Computed values

We ran PBEsol on CuNb$_3$ [#65] and found that its volume is 16.1 Å³/atom. We ran N12-SX on CaAg2Se2 [P-3m1] and found that its calculated smallest direct gap is 1.476 eV. We ran HSE06 on NiIrFeNb [#10] and found that its density of states within about 0.4 eV of the Fermi level is 0.360 states/eV per atom, its spin polarisation near the Fermi level is -27.40 % and its largest spin moment on one atom is 2.999 μB. We ran HISS on Pd$_3$Si [#221] (in the Ni$_3$Si lattice) and found that its density of states within about 0.2 eV of the Fermi level is 0.141 states/eV per atom. When Ba$_2$SrBr$_5$Cl [#8] is calculated with AM05 (remark: doubtful), the hole mass (harmonic mean over directions) is 0.957 m_e. We ran r2SCAN on Cs2K2Mg4SbAs3 [I4mm] (+1.5% biaxial strain in the (001) plane) (remark: without LO-TO splitting) and found that its top optical phonon is 305 cm-1. When Al$_3$GaAs$_3$Sb [#160] is calculated with r2SCAN, the mean electron mass is 0.15 m_e. When NbRb$_3$O$_4$ [#139] is calculated with r2SCAN, the calculated band gap is 0.35 eV. We ran SevenNet-l3i5 (machine-learned potential) on Zn$_2$KBO$_3$Cl$_2$ [#155] (+0.75% biaxial strain parallel to (0001)) and found that its energy relative to the unstrained cell is 0.725 meV/atom and its mean in-plane stress, positive in tension is 0.717 GPa. When AlW [#141] is calculated with optB88-vdW, the density of states within about 0.4 eV of the Fermi level is 0.327 states/eV per atom. When Si2CGe [I-42d] (-1.5% biaxial strain in the (001) plane) is calculated with PET-OMat-S (machine-learned potential), the energy relative to the unstrained cell is 5.095 meV/atom and the mean in-plane stress, positive in tension is -3.658 GPa. We ran PBEsol on BaGa2O4 [C2] and found that its transverse speed of sound in a polycrystal is 2.506 km/s and its elastic Debye temperature is 333.8 K.